When a C atom (in C5H15N2Si; bonded to 3 H and Si) of the adsorbed product of the step O-H* + SiMe2(NMe2)2 → O-SiMe(NMe2)2* + CH4 on α-cristobalite SiO2(101) with 4.9 single silanols per nm² (coverage 0.61 per nm²) is calculated with r2SCAN+rVV10 (remark: the product may have lower forms), the C-H bond distance is 1.09 Å, the C-Si bond distance is 1.86 Å and the vertical distance above the highest heavy atom of the adsorbate-free surface is 1.9 Å.